Calculated properties

* Al6CoNi2Rh3 in Pm: r²SCAN+rVV10 mean density of states in a window of roughly ±0.4 eV centred on EF 0.359 states/eV per atom, spin polarization P close to the Fermi level 10.01 %, maximum spin magnetic moment on a single atom 1.068 Bohr magnetons